DFT results

| Formula | Space group | Case | Functional | Remark | Surface energy [J/m²] |
|---|---|---|---|---|---|
| CaRh2B2 | Fddd | (010) surface, 9.2 Å film | r2SCAN+SOC | - | 1.83 |
| hexagonal ScAuGa | No. 194 | (11-20)-oriented surface, 8.8 Å film | WC | doubtful: it includes the strain energy of another functional's geometry | 1.59 |
| orthorhombic CsKC₂ | No. 62 | (010)-oriented surface, 11.7 Å film | DFT-r2SCAN | - | 0.29 |
| tetragonal Pd₂Al | No. 139 | (110)-oriented surface, 14.5 Å film | r2SCAN-L | doubtful: it includes the strain energy of another functional's geometry | 1.37 |
| Sc2CoSiGe | C2/m | (010) surface, 3.9 Å film | PET-OMat-S (machine-learned potential) | - | 1.69 |
| monoclinic PtPdTe₂Se₂ | No. 14 | (010)-oriented surface, 16.3 Å film | rVV10 | doubtful: it includes the strain energy of another functional's geometry | 0.51 |
| rhombohedral InAl₃PAs₃ | No. 160 | (11-20)-oriented surface, 4.1 Å film | DFT (LDA) | doubtful: it includes the strain energy of another functional's geometry | 0.75 |
| NaIrS2 | P-3m1 | (10-10) surface, 6.3 Å film | PET-MAD-S 1.6+D3(BJ) (machine-learned potential) | - | 1.14 |